DFT results

ZnCdGaAl3O8 (R3m), -0.75% biaxial strain in the (0001) plane by DFT-r2SCAN => orientationally averaged effective hole mass (harmonic average) 1.041 m0
cubic indium trifluoride (Pm-3m) by DFT (LDA) (remark: doubtful) => orientationally averaged effective hole mass (harmonic average) 2.951 m0